PBEsol run on BaZnSi [P63/mmc], r2SCAN structure finished: average carrier speed at the Fermi level = 4.55 ×10⁵ m/s
RPBE//r2SCAN+rVV10 run on glassy AlOF, ligand transfer F* + BCl3 → Cl* + BFCl2, which hands Cl to a top Al atom (originally bonded to 4 F and 2 O), 1.39 nm² surface cell (remark: not checked against measurements; one site of one small amorphous model; the starting site has a lower form) finished: adsorption energy before reaction (negative if bound) = 0.70 eV, E_rxn, isolated reactants to isolated products = -0.11 eV, energy of reaction from the isolated reactants to the adsorbed products, without desorption = 0.03 eV, E_des of the gaseous product = -0.13 eV
HSE06 run on SiO2 on Si0.5Ge0.5(001) biaxially strained to the Si lattice constant, O atom (bonded to 2 Si at 1.64 to 1.65 Å with an angle of 142°; 0.4 Å into the Si0.5Ge0.5 from the interface) in a stack (remark: one small model of the interface; the alloy is an ordered stand-in) finished: IAO partial charge on O in the ground state = -0.88 e
r2SCAN+rVV10 run on otherwise clean Si(001)-2×1 with one As atom at the nearest like top-layer site not bonded to the site, reaction H* + H* → H2(g) (recombinative desorption) at the two atoms of one dimer (Si-H and Si-H), 2.36 nm² surface cell finished: zero-point energy correction to the activation energy = -0.10 eV, ΔE_ZPE of the reaction, with the products at infinite separation = -0.16 eV
harmonic transition-state theory on RPBE//rev-vdW-DF2 run on dissociation step Al(N(CH3)2)F_ads → Al(N(CH3)2)_ads + F_ads at the Al/Rh-terminated (110) face of RhAl finished: log10(kf/s⁻¹) at 200 °C = 5.1, log10(kf/s⁻¹) at 300 °C = 6.7, log10(kf/s⁻¹) at 400 °C = 7.7, log10 of the reverse rate constant in s⁻¹ at 300 °C, per site at unit coverages = 10.8
r2SCAN+rVV10 run on OH adsorbed on Si(100)-(2×1), with one OH and one H on each dimer, and every OH on the same side of the row, coverage 0.85 per nm², intact (remark: at best metastable, as a reacted form is lower in r2SCAN+rVV10; a bond of the surface opens; some Bader basins are ill defined) finished: net charge of the adsorbed species by Bader partitioning = -0.84 e
r2SCAN+rVV10 run on Rh(111) + 5.4 H/nm² (adsorbed on the bare surface), 0.75 nm² surface cell (remark: from a provisional projection; its electronic state is in doubt; r2SCAN+rVV10's magnetism here may be an artefact) finished: initial-state average ICOHP of the back bonds to Rh left unbroken, for surface Rh that gains 1 added H neighbors = -1.27 eV, back-bond strength as mean ICOHP after modification, intact Rh–Rh bonds of surface Rh bonded to 1 added H = -1.20 eV
r2SCAN run on α-quartz SiO2, hafnium substitutional on silicon adjacent to a hydrogen interstitial defect, charge state +1 (remark: such values missed their lab check) finished: initial-state chemical shift of the oxygen 1s binding energy, referenced to the perfect host, for the atom with the 3rd highest value among 3 distinct kinds located 3.4 Å from the centre of the defect = 0.83 eV, initial-state ΔEB(O 1s) w.r.t. perfect crystal (one atom at r = 3.4 Å from defect center, 2nd highest value of 3 site types at this r) = 1.14 eV, initial-state O 1s core-level binding-energy shift relative to the perfect crystal (single atom 3.4 Å from the defect center, highest value among 3 inequivalent sites at that distance) = 1.32 eV, O 1s EB(defective) − EB(pristine) in the initial-state picture for an atom 3.6 Å from the defect centre = 0.82 eV
CCSD(T)//ωB97X-D3(BJ) run on gas-phase dissociation C2HF3 → CF2=CH + F, parent molecule: trifluoroethylene (remark: not checked against measurements) finished: 0 K bond dissociation energy = 5.11 eV
optB88-vdW//r2SCAN+rVV10 run on bare TiSi2(001) in the C54 phase, reaction HfCl4 → HfCl3* + Cl* at a full inhibitor layer of butanethiol (bound by BuSH → C4H9S* + H*; 5.1 per nm²), 1.57 nm² supercell (remark: not checked against measurements; other bonds change too; the inhibitors move aside, over an unknown barrier; the slab has a lower form) finished: ΔE_rxn (separated reactants → adsorbed products) = 1.27 eV
RPBE//rev-vdW-DF2 run on elementary step Al(CH3)F2* → Al(CH3)F* + F* at the Al/Ni-terminated (110) surface of NiAl (remark: this method puts whole depositions too far uphill) finished: ΔEr (each adsorbed species calculated separately) = 0.63 eV
PBEsol ΔSCF on r2SCAN+rVV10 geometries run on am-Al2O3 with a surface OH concentration of 7.2 per nm², surface O atom (bonded to H and 2 Al; donating an H bond to O; 2.6 Å below the adsorbate-free surface's top heavy atom) beside intact adsorbed HfBr4, adsorbed at an areal density of 0.90/nm² (remark: its lab check passed, but had no case like this; one small patch, and a learned potential made the glass; the surface is metastable, as it has a lower form; a bond of the surface opens) finished: binding energy Eb of the oxygen 1s level with respect to the vacuum level of the surface without adsorbates (calibrated to one measured line) = 537.71 eV, XPS chemical shift of O 1s from the substrate component = 1.67 eV
dielectric-dependent range-separated hybrid r2SCAN run on substitutional defect P_S in an unsupported GaS sheet one monolayer thick (remark: such values missed their lab check) finished: transition level ε(0/+1) measured from the VBM = 0.53 eV, transition level ε(0/+1) measured down from the CBM = 3.76 eV, ε(+1/0) − E_vac = -6.80 eV, transition level ε(-1/0) measured from the VBM = 1.92 eV, transition level ε(-1/0) measured down from the CBM = 2.37 eV, ε(0/-1) − E_vac = -5.42 eV
r2SCAN-D4//ωB97X-D3(BJ) run on gaseous SiHFI2, name: fluorodiiodosilane (remark: this method's mean absolute error is over its lab check's limit) finished: VIE = 9.45 eV
r2SCAN+rVV10 run on Ce-doped tetragonal Hf0.5Zr0.5O2 (P42/nmc) with 12.5% of the cation sites substituted, -2% biaxial strain relative to the polar phase's (001) plane, lowest-energy orientation for this phase, one Hf14Zr14Ce4O64 SQS cell finished: mean Z* of Ce = 5.43 e, mean Z* of Hf = 5.38 e, mean Z* of Zr = 5.46 e, mean Z* of O = -2.71 e
transition-state theory on rev-vdW-DF2//r2SCAN+rVV10 run on amorphous HfO2 with 6.7 OH per nm², reaction O-H* + Hf(OtBu)4 → O-Hf(OtBu)3* + tBuOH (Hf(OtBu)4 = tetrakis(tert-butoxo)hafnium) at a full inhibitor layer of aniline (bound by aniline + OH* → C6H6N* + H2O; 4.2 per nm²), less one molecule per cell,, 1.19 nm² cell, gas at 10 Pa (remark: not checked against measurements; a surface atom is drawn up, over an unknown barrier; an unconfirmed saddle; crowded by its periodic images; one patch of a glass that a learned potential made; with estimated vibrations) finished: log10 of the net turnover frequency in s⁻¹ at 150 °C, neglecting competing reactions = -13.7, log10 of the net turnover frequency in s⁻¹ at 250 °C, neglecting competing reactions = -12.2, log10 of the net turnover frequency in s⁻¹ at 350 °C, neglecting competing reactions = -11.3
r2SCAN run on amorphous multicomponent oxide with In, Ga and Zn cations in a mole ratio of 4:2:3, O atom (bonded to 2 In, 1 Ga and 1 Zn; 3.65 Å from the defect) at interstitial H (charge -1; as a hydroxyl; nearest metals Zn at 2.7 Å, Ga at 2.7 Å, Zn at 2.7 Å, In at 2.8 Å and In at 3.0 Å) (remark: such values missed their lab check; a learned potential made the glass; metals trap two of the electrons, and in HSE06 such forms are almost never as stable as charge +1; includes a lasting rearrangement of the glass) finished: ¹⁷O QCC (C_Q) = -1.48 MHz, EFG tensor asymmetry = 0.63
PBEsol run on wurtzite-structure GaN with an overall cation-site Sc fraction of 50% and the dopants filling adjacent cation layers along c in turn, σ = 0, Ga24Sc24N48 supercell (remark: not checked against measurements) finished: ε11^S (static, ⊥ c) = 12.02, ε33^S (static) = 13.37
r2SCAN-D4//ωB97X-D3(BJ) run on gas-phase DEA channel AsH(SiH3) + e⁻ → AsH⁻ + SiH3 (remark: not checked against measurements) finished: thermochemical threshold at 0 K = 1.47 eV
HSE06 run on tetragonal (P42/nmc) phase of ZrO2 with cation-site Nb on 12.5% of cation sites and anion-site N on 6.25% of anion sites, zero external stress, random alloy modelled by one Zr28Nb4O60N4 SQS (remark: not checked against measurements; the tetragonal cell is distorted, and is tetragonal only on average) finished: calculated band gap Eg (counting any defect levels) = 4.39 eV
r2SCAN run on Zn-doped polar orthorhombic Hf0.5Zr0.5O2 (Pca2₁) with Zn on 3.12% of cation sites and charge-compensating vacancies on 1.56% of O sites, one Zr16Hf15ZnO63 quasi-random supercell as a single-domain (001) film, equibiaxial strain of 0%, Voigt axes set with 1 on the long axis and 3 on the polarization vector counted from the fluorite structure (remark: not checked against measurements) finished: e33 = -1.23 C/m², e31 = -1.78 C/m², e32 = -1.65 C/m², e15 = -0.26 C/m², e24 = 0.64 C/m²
transition-state theory on HSE06-D3(BJ)//r2SCAN+rVV10 run on Cu2O(100) with 5.6 bridging OH per nm² (a model of copper's native oxide), reaction C4H12NOSi* + H* → C4H13NOSi at a full inhibitor layer of bis(dimethylamino)dimethylsilane (bound by SiMe2(NMe2)2 + H* → SiC4H12N* + C2H7N; 1.4 per nm²), 1.43 nm² cell (remark: r2SCAN+rVV10 missed its lab check on layers' densities and losses; its electronic state is in doubt) finished: Ea,des of the gaseous product at 250 °C (Arrhenius) = 1.88 eV, log10 k_des (k_des in s⁻¹) for the gaseous product at 250 °C = 1.6
r2SCAN + T-matrix and Boltzmann transport run on 4H-SiC, platinum substitutional on silicon, polytype 4H, site Si_h, q = +2, N_def = 1E20 cm^-3, carrier scattering excluded, direction-averaged (remark: this method missed its lab check on dopants that give free carriers; the defect's scattering is probably a little low) finished: lattice thermal conductivity at 300 K with defect scattering from force-constant changes only = 289 W/m·K
HSE06 run on N-vacancy defect near the interface between SiO2 and GaN(1-100), GaN side of interface 2, depth 6.2 Å, 4 Ga first neighbours (remark: one site in one model) finished: spin-only total magnetic moment of the supercell, charge state +3 = 0.00 μ_B, smallest Ga-Ga interatomic distance across the vacant site (charge state +3) = 3.83 Å